Calculated properties

According to DFT-LDA, KRbGe2O3 (R-3m) has a CBM effective mass of 0.30 m0.
At the vdW-DF-cx level, Ba2ZrSnO6 (P4/mmm) shows a CBM effective mass of 0.39 m0.
At the DFT-LDA level, tetragonal zirconium(IV) oxide shows a CBM effective mass of 0.75 m0.
According to DFT (PBEsol), SrMgGe (F-43m) has a CBM effective mass of 0.08 m0.
At the r2SCAN+rVV10 level, GaAlBN3 (Cmcm) shows a CBM effective mass of 0.37 m0.
According to DFT (PBEsol), BaSrTi2O6 (Pm) has a CBM effective mass of 0.62 m0.
According to GFN1-xTB (tight binding), GeSi9 (R3m) (+1.5% biaxial strain in the (0001) plane) has a CBM effective mass of 0.37 m0.
According to LAK, CaPbF4 (P4/nmm) has a CBM effective mass of 0.65 m0.
According to DFT-LDA, Cs3HBr2 (P-6m2) has a CBM effective mass of 0.38 m0.
According to DFT (PBE), BaSrZrSnO6 (Pmmm) has a CBM effective mass of 0.39 m0.
At the mBJ level, sodium lanthanum titanate (I-42m) (remark: doubtful) shows a CBM effective mass of 0.97 m0.
At the DFT (PBEsol) level, hafnium titanate (P-4m2) (remark: doubtful) shows a CBM effective mass of 1.04 m0.
At the DFT-LDA level, ReO3-type aluminium trifluoride ((001) biaxial strain, ε = -1%) shows a CBM effective mass of 0.56 m0.
At the DFT (PBE) level, R-phase bismuth iron oxide (-2.25% biaxial (0001) strain at constant perpendicular cell length) (remark: doubtful) shows a CBM effective mass of 6.77 m0.
At the DFT (PBEsol) level, Ba4Hf3ZrS12 (P-1) (-1% uniaxial strain along [001]) shows a CBM effective mass of 0.28 m0.
At the DFT (PBE) level, silver(I) metaphosphate (Fd-3m) (remark: doubtful: the gap is so narrow that the bands may be inverted) shows a CBM effective mass of 0.29 m0.
At the r2SCAN+rVV10 level, SnGeSeTe (Pm) (applied [100]–[010] shear of +1.8%) shows a CBM effective mass of 0.26 m0.
According to TASK, B3Sb2As (Imm2) (+0.75% biaxial strain in the (001) plane) has a CBM effective mass of 0.28 m0.
At the optB88-vdW level, Cd4ZnTe5 (Imm2) shows a CBM effective mass of 0.05 m0.
At the rev-vdW-DF2 level, ScGe2SbTe5 (P3m1) (remark: doubtful) shows a CBM effective mass of 0.26 m0.
According to DFT (PBEsol), Sr2CuTeO6 (I4/m) (remark: doubtful: the gap is so narrow that the bands may be inverted) has a CBM effective mass of 2.14 m0.
At the r2SCAN meta-GGA level, Sn2BiTaO6 (Amm2) shows a CBM effective mass of 1.00 m0.
According to RPBE, InGaAlP3 (Cm) has a CBM effective mass of 0.13 m0.
At the r2SCAN+rVV10 level, CrO3 (Ama2) (-3.6% biaxial strain in the (001) plane) (remark: doubtful: the k-points may have missed a band edge, or a crossing of bands) shows a CBM effective mass of 6.88 m0.